First-principles data

crystal  space group  case  functional  remark  electron effective mass [m_0]
NaLiTa2O6  #146  -  DFT-PBE  -  0.90
PbMgSSe  #160  -  GLLB-SC  -  0.44
TiPtS4  #10  lattice parameters set to ZrPtS4 values  PBE+D3(BJ)  doubtful: the gap is so narrow that the bands may be inverted  1.35
Ge2Sc2Te5  P-3m1  -  DFT (LDA)  -  0.48
Ca3SnTi2O9  #65  -  DFT-PBEsol  -  1.20
bayerite H3AlO3  #14  -3% equibiaxial strain in (100), other strain components zero  PBE+D3  -  0.43
CdZn5S3Se3  Cm  +3% biaxial strain in the (100) plane, other dimensions held  PW91  -  0.13
Pb3ZrTi2O9  #35  -  DFT-PBE  doubtful  1.14
CdZnAl4O8  F-43m  -  DFT-PBEsol  -  0.32
Ga3Al3NAs5  #25  biaxially strained by +1.6% in the (001) plane  DFT-PBE  -  0.19
beta-Zn2V2O7  C2/m  -  DFT-r2SCAN  -  1.43
LaHfNO2  #51  lattice parameters set to LaTiNO2 values  DFT-r2SCAN  -  0.50
HfZr2GeO8  #38  -  DFT-r2SCAN  -  0.64
cubic perovskite SnTiO3  -  lattice parameters set to PbTiO3 values  DFT-PBEsol  doubtful  0.64
HfZr3O8  #115  -  DFT-r2SCAN  -  0.86
H2TaNbO6  #146  -  DFT-PBE  -  0.72
In2GaAl3P6  P-4m2  -3% biaxial strain in the (110) plane  DFT-PBE  doubtful  0.35
Cd2SSe  P3m1  +1% biaxial strain in the (0001) plane, other dimensions held  PBE+D4  -  0.08
BaSrTi2O6  #107  +4.5% strain applied along the [100] axis  LDA+U  -  0.65
ZrSiO4  #11  -  DFT-PBEsol  doubtful  1.12
GeSi5N8  Pm  -  GFN1-xTB (tight binding)  -  0.89
Hf2TiO6  #164  lattice parameters set to Hf2ZrO6 values  DFT-PBEsol  -  2.16
Zn4Se2STe  #6  biaxially strained by +1.5% in the (010) plane  DFT-PBEsol  -  0.10
MgBi2TiO6  #146  +1.6% equibiaxial strain in (0001), other strain components zero  RPBE  -  1.01
Ti2N2O  Imm2  on the lattice of Ge2N2O  DFT-PBEsol  -  0.59
ZrWO5  #6  -  GLLB-SC  doubtful  0.84
Mg3P2  #164  -  vdW-DF-C09  -  0.33
Ca3PF3  #221  -  DFT-PBE  -  0.67
Sn2GeSiO8  Cmm2  -2.4% biaxial strain in the (010) plane  DFT-PBE  -  0.25
SnSi2O6  #21  -  DFT-PBEsol  -  0.61
Cs2LiInCl6  #166  biaxially strained by -0.8% in the (0001) plane  DFT-PBEsol  -  0.71
InGaAl2O6  #146  +1.5% strain applied along the [11-20] axis  DFT (LDA)  -  0.31